First-principles data

According to B2GP-PLYP-D3(BJ)//ωB97X-D3(BJ), the capture of a free electron by vapor-phase Mo(OH)$_{2}$ with dissociation to Mo(OH)⁻ + OH (remark: not checked against measurements) has a thermodynamic threshold (T = 0 K) of 3.69 eV.